Calculated properties

| compound | system | method | remark | result |
|---|---|---|---|---|
| an Al vacancy near the interface of Si3N4 on the polar faces of Al0.25Ga0.75N | 3.9 Å into the Al0.25Ga0.75N from interface 2, the N face, (000-1), of Al0.25Ga0.75N against Si3N4, at a site bonded to 4 N | HSE06 hybrid DFT | one site in one model | net spin polarization N↑ − N↓ in charge state 0 3 Bohr magnetons; shortest distance between N atoms on opposite sides of the vacancy, charge state 0 3.45 Å; Hirshfeld spin moment of the N atom carrying the most spin, charge state 0 0.74 Bohr magnetons |
| SiF₂I₂(ads) → SiFI₂(ads) + F(ads) on HfSi(210) (Si termination, b < c < a setting) | - | harmonic transition-state theory on RPBE//rev-vdW-DF2 | an adsorbate has partly split; it probably has a faster way to split | log10 of the forward rate coefficient in s⁻¹ at 200 °C 5.3; log10 of the forward rate coefficient in s⁻¹ at 300 °C 6.7; log10 of the forward rate coefficient in s⁻¹ at 400 °C 7.6 |
| cubic GaAs | Si replacing As adjacent to Ga on the As site, charge 0, spin 1/2, about C1 symmetry, nucleus: As with 4 Ga at 2.45 to 2.47 Å, 4.04 Å from the atom with the most spin | HSE06 hybrid DFT | sensitive to the k-mesh; the isotropic part lacks core polarization; in a test radical the isotropic part was over 25% off the all-electron value | smallest-magnitude principal value of the ⁷⁵As hyperfine tensor 7.89 MHz; intermediate-magnitude principal value of the ⁷⁵As hyperfine tensor 9.75 MHz; ⁷⁵As A-tensor principal value A3 (ordered by increasing magnitude) 78.2 MHz |
| a-Si:H with C_H = 10 at.% (simulation cell: H₁₂Si₁₀₈) | reaction Si-Si + HCl → Si-Cl + H-Si of one molecule with one Si-Si bond, Si bonded to 4 Si is attacked and Si bonded to 4 Si leaves, its back bonds at 62°, 111° and 138° to the one 2.29 Å bond chosen for a low TS | r2SCAN+rVV10 | this method missed its lab check on reaction energies; a learned potential made the glass; other bonds change too; some cells of the glass have a lower form; the attacked bond doesn't fully break | energy change on reaction, starting from the free gas and the gas-free glass (negative when favoured) -0.91 eV |
| interstitial H near the interface of SiO2 on relaxed Si0.25Ge0.75(001) | 8.6 Å into the Si0.25Ge0.75 from interface 1, bonded to 1 Ge + 1 Si at charge +1, bonded to 1 Si at charge -1 | r2SCAN meta-GGA | one site in one model; shallow levels aren't counted | stable charge state at the VBM of Si₀.₂₅Ge₀.₇₅ 1 e; most stable defect charge when the Fermi energy is at the bottom of the Si₀.₂₅Ge₀.₇₅ conduction band -1 e |
| gaseous V2(C8H6)(C5H5)2 (C8H6 has SMILES C1=CC2=CC=CC2=C1) | from the crystal with space group P21/c, 4 formula units per primitive cell | rev-vdW-DF2 | the crystal's bond lengths may be wrong, to judge by measurements | dipole moment μ 1.05 D; V-C bond length (avg.) 2.260 Å; mean d(V···V), bridged 2.502 Å |
| N2O adsorbed on Mo(110) precovered with 2.3 acac per nm² | 1.75 nm² cell, acac: acetylacetonate | rev-vdW-DF2 | this method missed its lab check on clean surfaces; the layer rearranges into a higher form than its reference, and a lower one may exist; an adsorbed state may be short-lived; it may split as it lands; the layer has a lower arrangement that the search missed | E_ads (negative if bound) -2.82 eV |
| the reaction SiH3SiH2* → SiH3* + SiH2* on Si/Ti-terminated Ti5Si3(0001) | - | r2SCAN+rVV10//rev-vdW-DF2 | the same calculation in rev-vdW-DF2 missed its lab check; run without spin, with rev-vdW-DF2's change with spin added; the program warned about an electronic state; an earlier saddle may be higher | energy barrier for the surface reaction from the adsorbed initial state 0.65 eV |